First-principles data

formula; symmetry; functional; remark; result
tetragonal NiCoCu; #107; PBEsol; -; net spin moment 0.71 μ_B/atom
rhombohedral CoLiOSe; #160; PBEsol; without LO-TO splitting; highest-frequency Γ mode without LO–TO splitting 400 cm⁻¹